Calculated properties

We ran scalar-relativistic Hartree-Fock on an isolated system of one neutral molybdenum atom and one neutral thallium atom (lowest-energy state found, separate α and β spatial orbitals) (remark: unlike r2SCAN's) and found that its excess of α over β electrons at an interatomic distance of 1.3 Å is 3, its excess of α over β electrons at an interatomic distance of 1.4 Å is 3, its excess of α over β electrons at an interatomic distance of 1.8 Å is 5, its excess of α over β electrons at an interatomic distance of 2.2 Å is 7, its excess of α over β electrons at an interatomic distance of 2.4 Å is 7 and its excess of α over β electrons at an interatomic distance of 2.6 Å is 7.

When an isolated system of one neutral technetium atom and one neutral antimony atom (lowest-energy state found, separate α and β spatial orbitals) is calculated with scalar-relativistic r2SCAN, the excess of α over β electrons at an interatomic distance of 1.5 Å is 2, the excess of α over β electrons at an interatomic distance of 1.6 Å is 2, the excess of α over β electrons at an interatomic distance of 1.8 Å is 2 and the excess of α over β electrons at an interatomic distance of 2 Å is 2.

We ran scalar-relativistic Hartree-Fock on an isolated system of one neutral krypton atom and one neutral tantalum atom (lowest-energy state found, separate α and β spatial orbitals) (remark: unlike r2SCAN's) and found that its excess of α over β electrons at an interatomic distance of 0.4 Å is 3, its excess of α over β electrons at an interatomic distance of 0.5 Å is 3, its excess of α over β electrons at an interatomic distance of 0.6 Å is 3, its excess of α over β electrons at an interatomic distance of 0.7 Å is 3, its excess of α over β electrons at an interatomic distance of 0.8 Å is 3 and its excess of α over β electrons at an interatomic distance of 0.9 Å is 3.

When an isolated system of one neutral calcium atom and one neutral mercury atom (lowest-energy state found, separate α and β spatial orbitals) is calculated with scalar-relativistic LDA (remark: unlike r2SCAN's), the excess of α over β electrons at an interatomic distance of 2.2 Å is 0.00 and the excess of α over β electrons at an interatomic distance of 2.4 Å is 0.00.

We ran scalar-relativistic r2SCAN on an isolated pair of neutral Fe and Br atoms (lowest electronic state found, spin-unrestricted) and found that its excess of α over β electrons at an interatomic distance of 2 Å is 3.

When an isolated system of one neutral lithium atom and one neutral magnesium atom (lowest-energy state found, separate α and β spatial orbitals) is calculated with scalar-relativistic CCSD(T) (remark: unlike r2SCAN's), the excess of α over β electrons at an interatomic distance of 0.1 Å is 1, the excess of α over β electrons at an interatomic distance of 0.125 Å is 1 and the excess of α over β electrons at an interatomic distance of 0.15 Å is 1.

We ran scalar-relativistic Hartree-Fock on an isolated system of one neutral manganese atom and one neutral strontium atom (lowest-energy state found, separate α and β spatial orbitals) (remark: unlike r2SCAN's) and found that its excess of α over β electrons at an interatomic distance of 0.3 Å is 3, its excess of α over β electrons at an interatomic distance of 1.3 Å is 3, its excess of α over β electrons at an interatomic distance of 1.4 Å is 3, its excess of α over β electrons at an interatomic distance of 1.5 Å is 3, its excess of α over β electrons at an interatomic distance of 2.2 Å is 7 and its excess of α over β electrons at an interatomic distance of 2.4 Å is 7.

We ran scalar-relativistic PBE0 on an isolated pair of neutral Sc and Lu atoms (lowest electronic state found, spin-unrestricted) (remark: unlike r2SCAN's) and found that its excess of α over β electrons at an interatomic distance of 1.8 Å is 0.00 and its excess of α over β electrons at an interatomic distance of 2 Å is 0.00.

When an isolated pair of neutral B and Cs atoms (lowest electronic state found, spin-unrestricted) is calculated with scalar-relativistic LDA (remark: unlike r2SCAN's), the excess of α over β electrons at an interatomic distance of 0.35 Å is 0.00 and the excess of α over β electrons at an interatomic distance of 0.6 Å is 0.00.

When an isolated pair of neutral Nb and I atoms (lowest electronic state found, spin-unrestricted) is calculated with scalar-relativistic r2SCAN, the excess of α over β electrons at an interatomic distance of 0.35 Å is 2, the excess of α over β electrons at an interatomic distance of 0.4 Å is 2, the excess of α over β electrons at an interatomic distance of 0.45 Å is 2, the excess of α over β electrons at an interatomic distance of 0.5 Å is 6, the excess of α over β electrons at an interatomic distance of 0.7 Å is 0.00 and the excess of α over β electrons at an interatomic distance of 0.8 Å is 0.00.

We ran scalar-relativistic Hartree-Fock on an isolated system of one neutral fluorine atom and one neutral bismuth atom (lowest-energy state found, separate α and β spatial orbitals) (remark: unlike r2SCAN's) and found that its excess of α over β electrons at an interatomic distance of 0.25 Å is 2, its excess of α over β electrons at an interatomic distance of 0.3 Å is 2 and its excess of α over β electrons at an interatomic distance of 0.35 Å is 2.

We ran scalar-relativistic r2SCAN on the isolated neutral La–La diatomic system (lowest-energy state found, separate α and β spatial orbitals) and found that its excess of α over β electrons at an interatomic distance of 0.8 Å is 2, its excess of α over β electrons at an interatomic distance of 0.9 Å is 2, its excess of α over β electrons at an interatomic distance of 1 Å is 2, its excess of α over β electrons at an interatomic distance of 1.1 Å is 2, its excess of α over β electrons at an interatomic distance of 1.2 Å is 0.00 and its excess of α over β electrons at an interatomic distance of 1.4 Å is 4.

When an isolated system of one neutral phosphorus atom and one neutral bismuth atom (lowest-energy state found, separate α and β spatial orbitals) is calculated with scalar-relativistic r2SCAN, the excess of α over β electrons at an interatomic distance of 1.4 Å is 0.00, the excess of α over β electrons at an interatomic distance of 1.5 Å is 0.00, the excess of α over β electrons at an interatomic distance of 1.6 Å is 0.00, the excess of α over β electrons at an interatomic distance of 1.8 Å is 0.00, the excess of α over β electrons at an interatomic distance of 2 Å is 0.00 and the excess of α over β electrons at an interatomic distance of 2.2 Å is 0.00.

We ran scalar-relativistic MP2 on an isolated system of one neutral lithium atom and one neutral chlorine atom (lowest-energy state found, separate α and β spatial orbitals) (remark: less sure, as one determinant describes the pair poorly; unlike r2SCAN's) and found that its excess of α over β electrons at an interatomic distance of 0.1 Å is 0.00.

We ran scalar-relativistic Hartree-Fock on an isolated system of one neutral palladium atom and one neutral rhenium atom (lowest-energy state found, separate α and β spatial orbitals) (remark: unlike r2SCAN's) and found that its excess of α over β electrons at an interatomic distance of 0.4 Å is 3, its excess of α over β electrons at an interatomic distance of 0.8 Å is 5, its excess of α over β electrons at an interatomic distance of 0.9 Å is 5, its excess of α over β electrons at an interatomic distance of 1 Å is 5 and its excess of α over β electrons at an interatomic distance of 1.6 Å is 5.

When an isolated system of one neutral hydrogen atom and one neutral scandium atom (lowest-energy state found, separate α and β spatial orbitals) is calculated with scalar-relativistic Hartree-Fock (remark: unlike r2SCAN's), the excess of α over β electrons at an interatomic distance of 0.3 Å is 0.00, the excess of α over β electrons at an interatomic distance of 0.35 Å is 0.00 and the excess of α over β electrons at an interatomic distance of 1.4 Å is 0.00.

When an isolated pair of neutral B and V atoms (lowest electronic state found, spin-unrestricted) is calculated with scalar-relativistic MP2 (remark: unlike r2SCAN's), the excess of α over β electrons at an interatomic distance of 1.2 Å is 0.00, the excess of α over β electrons at an interatomic distance of 1.3 Å is 0.00, the excess of α over β electrons at an interatomic distance of 1.4 Å is 0.00, the excess of α over β electrons at an interatomic distance of 1.5 Å is 0.00 and the excess of α over β electrons at an interatomic distance of 1.6 Å is 0.00.

When an isolated system of one neutral zinc atom and one neutral lutetium atom (lowest-energy state found, separate α and β spatial orbitals) is calculated with scalar-relativistic LDA (remark: unlike r2SCAN's), the excess of α over β electrons at an interatomic distance of 0.4 Å is 1, the excess of α over β electrons at an interatomic distance of 0.45 Å is 1 and the excess of α over β electrons at an interatomic distance of 2 Å is 1.

We ran scalar-relativistic r2SCAN on an isolated system of one neutral germanium atom and one neutral niobium atom (lowest-energy state found, separate α and β spatial orbitals) and found that its excess of α over β electrons at an interatomic distance of 0.7 Å is 1, its excess of α over β electrons at an interatomic distance of 0.8 Å is 1, its excess of α over β electrons at an interatomic distance of 0.9 Å is 1, its excess of α over β electrons at an interatomic distance of 1 Å is 1, its excess of α over β electrons at an interatomic distance of 1.1 Å is 1 and its excess of α over β electrons at an interatomic distance of 1.2 Å is 3.

When an isolated pair of neutral Mn and Ba atoms (lowest electronic state found, spin-unrestricted) is calculated with scalar-relativistic MP2 (remark: unlike r2SCAN's), the excess of α over β electrons at an interatomic distance of 2.6 Å is 5.

When an isolated pair of neutral Ca and Nb atoms (lowest electronic state found, spin-unrestricted) is calculated with scalar-relativistic Hartree-Fock (remark: unlike r2SCAN's), the excess of α over β electrons at an interatomic distance of 0.25 Å is 1, the excess of α over β electrons at an interatomic distance of 1.3 Å is 5, the excess of α over β electrons at an interatomic distance of 1.4 Å is 5, the excess of α over β electrons at an interatomic distance of 1.5 Å is 5 and the excess of α over β electrons at an interatomic distance of 1.6 Å is 5.

We ran scalar-relativistic r2SCAN on an isolated system of one neutral silicon atom and one neutral lead atom (lowest-energy state found, separate α and β spatial orbitals) and found that its excess of α over β electrons at an interatomic distance of 0.6 Å is 2, its excess of α over β electrons at an interatomic distance of 0.7 Å is 0.00, its excess of α over β electrons at an interatomic distance of 0.8 Å is 0.00, its excess of α over β electrons at an interatomic distance of 0.9 Å is 0.00, its excess of α over β electrons at an interatomic distance of 1 Å is 0.00 and its excess of α over β electrons at an interatomic distance of 1.1 Å is 0.00.

We ran scalar-relativistic ωB97M-V on an isolated pair of neutral Ti atoms (lowest electronic state found, spin-unrestricted) (remark: unlike r2SCAN's) and found that its excess of α over β electrons at an interatomic distance of 1 Å is 2, its excess of α over β electrons at an interatomic distance of 1.1 Å is 2, its excess of α over β electrons at an interatomic distance of 1.2 Å is 2, its excess of α over β electrons at an interatomic distance of 1.3 Å is 2, its excess of α over β electrons at an interatomic distance of 1.4 Å is 2 and its excess of α over β electrons at an interatomic distance of 1.5 Å is 2.

When an isolated system of one neutral cobalt atom and one neutral germanium atom (lowest-energy state found, separate α and β spatial orbitals) is calculated with scalar-relativistic r2SCAN, the excess of α over β electrons at an interatomic distance of 0.25 Å is 1, the excess of α over β electrons at an interatomic distance of 0.3 Å is 3, the excess of α over β electrons at an interatomic distance of 0.35 Å is 1, the excess of α over β electrons at an interatomic distance of 0.4 Å is 1, the excess of α over β electrons at an interatomic distance of 0.45 Å is 1 and the excess of α over β electrons at an interatomic distance of 0.5 Å is 1.